| Compound | Symmetry | Case | Functional | Remark | Energy above the most favorable binding site at the step [eV] |
|---|---|---|---|---|---|
| cubic copper (Cu) | Fm3̄m, No. 225 | adsorbed atomic O on the (111) surface, unreconstructed stepped (332) surface, 11.7 Å wide terraces, close-packed B steps with triangular microfacets, O adsorbed in hcp hollows at the step every 7.6 Å, each bound to 1 edge Cu and 2 terrace Cu | DFT-PBEsol | not checked against measurements; on a coarse k-mesh; may be a saddle | 0.32 |
| hexagonal ruthenium (Ru) | P6₃/mmc, No. 194 | adsorbed atomic Cl on the (0001) surface, unreconstructed, with the B step (close-packed, with a triangular microfacet), on the vicinal (01-19) surface with terraces 10.5 Å wide on average, between A and B steps in turn, one Cl per 8.1 Å of step, with Cl at the step, bonded to 1 Ru of the step's edge and 1 Ru of the terrace | DFT-PBEsol | not checked against measurements; on a coarse k-mesh; may be a saddle | 0.63 |
| cubic platinum (Pt) | Fm3̄m, No. 225 | adsorbed atomic H on the (111) surface, unreconstructed vicinal (332), close-packed B-type steps (triangular microfacet), terrace width 12.8 Å, one H per 8.3 Å of step length, H at a step site bound to 2 step-edge and 1 step-foot Pt | DFT-PBEsol | not checked against measurements; on a coarse k-mesh; may be a saddle | 0.10 |